1. polar orthorhombic (Pca21) ZrO2 with Mg on 3.12% of the cation sites and compensating vacancies on 1.56% of the O sites, (111) film at 0% biaxial strain, one quasi-random Zr31MgO63 cell: r2SCAN+rVV10 mean Bader net atomic charge on magnesium 1.77 e, mean Bader net atomic charge on zirconium 2.69 e, mean Bader net atomic charge on oxygen -1.35 e
2. Mg-doped antipolar orthorhombic Pbca Hf0.5Zr0.5O2 with 3.12% Mg on the cation sites and 1.56% charge-compensating O vacancies on the O sites, clamped to the polar phase's (111) plane at +1% biaxial strain, in its own lowest orientation, one quasi-random Zr16Hf15MgO63 cell: r2SCAN+rVV10 mean Bader net atomic charge on magnesium 1.77 e, mean Bader net atomic charge on hafnium 2.73 e, mean Bader net atomic charge on zirconium 2.69 e, mean Bader net atomic charge on oxygen -1.36 e
3. polar orthorhombic (Pca21) HfO2 with Mg on 3.12% of the cation sites and compensating vacancies on 1.56% of the O sites, (111) film at -1% biaxial strain, one quasi-random Hf31MgO63 cell: r2SCAN+rVV10 mean Bader net atomic charge on magnesium 1.77 e, mean Bader net atomic charge on hafnium 2.73 e, mean Bader net atomic charge on oxygen -1.37 e